First-principles data

Within LAK, Li5TaO5 [C2/m] is found to have a theoretical minimum vertical band gap of 4.595 eV.
Within GGA-PBE, W2S3Se [P3m1] is found to have a theoretical minimum vertical band gap of 1.425 eV.
Within PBE0, Mo3WSe8 [Pmm2] (-1.5% biaxial strain in the (010) plane) is found to have a theoretical minimum vertical band gap of 2.214 eV.
BaZnOS [Cmcm] (+3.6% biaxial strain in the (100) plane) was studied in PBE0@PBE, where its theoretical minimum vertical band gap equals 4.403 eV.
Within HSE, Ge2Sc2Se5 [P-3m1] (lattice parameters set to Ge2Ga2Se5 values) is found to have a theoretical minimum vertical band gap of 1.117 eV.
TeSe2 [P4_32_12] was studied in HSE06@PBE, where its theoretical minimum vertical band gap equals 1.461 eV.
ZnSnPAs [I212121] (+1% biaxial strain in the (001) plane) was studied in GGA-PBEsol (remark: doubtful: the gap is so narrow that the bands may be crossed or inverted), where its theoretical minimum vertical band gap equals 0.133 eV.
InAl3N4 [P3m1] was studied in GW (G₀W₀@PBEsol), where its theoretical minimum vertical band gap equals 2.414 eV.